Calculated properties

## tungsten trioxide [P2<sub>1</sub>/c, no. 14], Cd-for-W substitution
DD-RSH-CAM results
distance from the Cd atom to its nearest neighbour, O (charge +4): 2.03 Å
displacement of the Cd atom from the lattice site (charge +4): 0.29 Å
distance from the Cd atom to its nearest neighbour, O (charge +3): 2.11 Å
displacement of the Cd atom from the lattice site (charge +3): 0.27 Å
distance from the Cd atom to its nearest neighbour, O (charge +2): 2.12 Å
displacement of the Cd atom from the lattice site (charge +2): 0.29 Å